Simulation summary

When orthorhombic GeTaSe$_{4}$ (space group Cmc2$_{1}$) is calculated with r2SCAN+rVV10, the average volume per atom is 22.9 A^3/atom.
We ran r2SCAN+U on trigonal TlNiInI$_{6}$ (space group P312) and found that its average volume per atom is 40.3 A^3/atom.
We ran DFT (r2SCAN) on tetragonal BaPt$_{2}$Al$_{2}$ (space group I4/mmm) and found that its rigidity modulus is 25 GPa and its Young's modulus is 64 GPa.
When LiScMg2Cr4Si4 (space group Pm) is calculated with DFT (r2SCAN), the rigidity modulus is 47 GPa and the Young's modulus is 119 GPa.
We ran DFT (r2SCAN) on the (0001) surface of Ba2Ni3 (space group P-3m1) and found that its surface energy per unit area is 0.26 J/m2.
When orthorhombic NaV$_{2}$O$_{4}$ (space group Cmcm) is calculated with DFT (r2SCAN), the net magnetization is 0.00 μB/atom.
We ran DFT (r2SCAN) on monoclinic Ti$_{3}$B$_{2}$ (space group C2/m) and found that its net magnetization is 0.00 μB/atom.
We ran DFT (r2SCAN) on Zn3In2N4 (space group P42/nmc) and found that its average volume per atom is 13.4 A^3/atom.
We ran DFT (r2SCAN) on rhombohedral YPt$_{6}$In$_{2}$ (space group R3m) and found that its bulk elastic modulus is 145 GPa.
We ran r2SCAN+rVV10 on rhombohedral Ca$_{3}$Mn$_{4}$Bi$_{4}$Te (space group R-3m) and found that its crystal density is 6.35 g cm⁻³, its decomposition energy (negative if stable) is 10 meV/atom and its crystal binding energy relative to isolated atoms is 3.42 eV per atom.
When monoclinic NbMo$_{3}$Fe$_{4}$Si$_{3}$P (space group Pm) is calculated with DFT (r2SCAN), the crystal density is 7.64 g cm⁻³, the crystal binding energy relative to isolated atoms is 5.35 eV per atom and the D(E$_{F}$) is 0.752 per eV per atom.
When monoclinic ScHfMn$_{3}$Co (space group Cm) is calculated with DFT (r2SCAN), the rigidity modulus is 76 GPa and the Young's modulus is 181 GPa.
We ran r2SCAN+rVV10 on triclinic AgAu(OH)$_{2}$ (space group P1) and found that its ΔH$_{f}$ is -0.57 eV per atom.
We ran r2SCAN+U on Cu2O(SO4) (space group C2/c) and found that its crystal density is 4.60 g cm⁻³ and its decomposition energy (negative if stable) is 42 meV/atom. Measurements on Cu2O(SO4) (dolerophanite, C2/m) find a density of 4.171 g/cm³ (298 K, X-ray density, X-ray diffraction).
When the monoclinic BaIn$_{2}$BiSb(110) surface (space group P2/m) is calculated with r2SCAN+rVV10, the surface energy per unit area is 0.56 J/m2.
We ran DFT (r2SCAN) on triclinic SrTiO$_{2}$(TeO$_{3}$) (space group P-1) and found that its ΔH$_{f}$ is -2.56 eV per atom.